Computed values

InGa$_{3}$P$_{3}$Sb (R3m) by HISS -> theoretical lowest direct band-gap energy E$_{dir}$ 0.727 eV
Ga$_{2}$Al$_{4}$P$_{3}$Bi$_{3}$ (P$\bar{4}$m2) by SOGGA -> V/N 25 A^3/atom
WIr$_{2}$Cu (I4/mmm) by DFT-LDA -> DOS near E$_{F}$ (about ±0.2 eV) 0.427 states/eV per atom, average v$_{F}$ 6.059 10⁵ m/s
Ru$_{3}$NbN$_{4}$ (Pm$\bar{3}$m) by GGA-PBEsol (remark: doubtful) -> maximum site-projected spin moment 0.296 μB